Calculated properties

crystal, theory, interface energy per unit area [J/m²]
"Zr5Si3/Si(100) Schottky junction, with Ir segregation", r2SCAN, 0.52
Ga on AlSb(110), r2SCAN, 0.60
PtAl2/InP(100) Schottky junction, r2SCAN, 0.76
"Ti5Si3/Si(110) Schottky junction, with Te segregation", r2SCAN, 0.68